First-principles data

LiRuF6 (R-3), (10-14) facet, F termination above F by DFT (r2SCAN) -> E − E_VBM of occupied surface states 0.51 eV, energy separation of unfilled surface states below the conduction-band bottom 0.13 eV, directionally averaged tensile surface stress 0.1 N/m
Ba2YAlO5 (P21/c), (100) surface, ending in O over Ba by DFT (r2SCAN) -> E − E_VBM of occupied surface states 0.53 eV, energy separation of unfilled surface states below the conduction-band bottom 0.19 eV, directionally averaged tensile surface stress 0.0 N/m
Al2Se3 (Cc), (010) surface, ending in AlSe3 over Al by DFT (r2SCAN) -> E − E_VBM of occupied surface states 0.22 eV, directionally averaged tensile surface stress 0.1 N/m
Zn3(BO3)2 (P-1), (001) facet, O termination above ZnB by DFT (r2SCAN) -> E − E_VBM of occupied surface states 0.33 eV, directionally averaged tensile surface stress -1.1 N/m
Sc2Zr2O7 (C2/m), (111) surface, ending in O over O and Sc by DFT (r2SCAN) -> E − E_VBM of occupied surface states 0.23 eV, directionally averaged tensile surface stress 1.4 N/m
Te2Se (P63mc), (11-20) facet, Te2Se termination above Te2Se by r2SCAN+rVV10 -> E − E_VBM of occupied surface states 0.24 eV, directionally averaged tensile surface stress -0.4 N/m
KNa2FeO3 (Pnma), (100) facet, a half layer of Na4O2 termination above KFeO by r2SCAN+U -> E − E_VBM of occupied surface states 0.27 eV, energy separation of unfilled surface states below the conduction-band bottom 1.56 eV, directionally averaged tensile surface stress -0.1 N/m
BaTi4(PO4)6 (R-3), (10-11) facet, O termination above O, PO2 and Ti by DFT (r2SCAN) -> E − E_VBM of occupied surface states 1.76 eV, directionally averaged tensile surface stress 0.1 N/m
KClO3 (Pnma), (100) surface, ending in 2 O over K by DFT (r2SCAN) -> E − E_VBM of occupied surface states 0.17 eV, directionally averaged tensile surface stress 0.3 N/m
anti-K2NiF4-type Ca4Bi2O, (107) facet, a half layer of CaBi2 termination above Ca by r2SCAN+rVV10 -> E − E_VBM of occupied surface states 0.60 eV, energy separation of unfilled surface states below the conduction-band bottom 0.35 eV, directionally averaged tensile surface stress -0.2 N/m
scheelite-type AgTcO4 (I41/a), (213) facet, O termination above O, AgO2 and Tc by DFT (r2SCAN) -> E − E_VBM of occupied surface states 0.23 eV, directionally averaged tensile surface stress -0.3 N/m
C2H8Cl2CuN4 (C2/c), (11-1) facet, 3 N termination above H2N by r2SCAN+rVV10 -> E − E_VBM of occupied surface states 0.24 eV, energy separation of unfilled surface states below the conduction-band bottom 0.16 eV, directionally averaged tensile surface stress 0.1 N/m